Simulation summary

Calculations on an In atom (bonded to 5 O; 2.74 Å from the defect) at interstitial H (charge +1; as a hydroxyl; nearest metals Zn at 2.2 Å, Zn at 2.4 Å, Zn at 2.4 Å, Zn at 2.7 Å and In at 2.7 Å) in amorphous In-Zn mixed oxide with a molar In-to-Zn ratio of 1:5 with r²SCAN (remark: not checked against measurements; a learned potential made the glass; includes a lasting rearrangement of the glass; without the cell's charged background, about 0.2 eV higher per unit of positive charge; with the core hole its sign may differ) yield an initial-state indium 1s core-electron binding energy minus its mean value in the film without defects of -0.03 eV and an In 1s BE shift (initial state only, same atom, defective minus pristine) of 0.02 eV. Calculations on a surface O atom (bonded to H and Al, and to W of the adsorbate; donating 2 H bonds to O; 0.7 Å above the adsorbate-free surface's top heavy atom) beside intact adsorbed WOCl4 on hydroxylated alpha-phase Al2O3 (0001) with 15.3 × 10¹⁴ bridging OH groups per cm² (areal coverage of 0.73 per square nanometer) with HSE06 ΔSCF on r²SCAN+rVV10 geometries (remark: its lab check passed, but had no case like this; a bond of the surface opens) yield an O 1s BE (vs. E_vac of the adsorbate-free surface, one-point calibration to experiment) of 536.21 eV and an O 1s core-level shift with respect to the substrate line of 2.05 eV.